Calculated properties

Crystal & Symmetry & System & Functional & Remark & Work function [eV] \\
\hline
EuGe2-type CaSi2 & P-3m1 & (11-20) surface, 3.9 Å film & PBE & - & 4.17 \\
VPBr & P63mc & sheet, 2 layers & LDA & doubtful & 5.35 \\